Within LDA (VWN), orthorhombic S2Si is found to have a computed direct gap E_g,dir of 2.902 eV.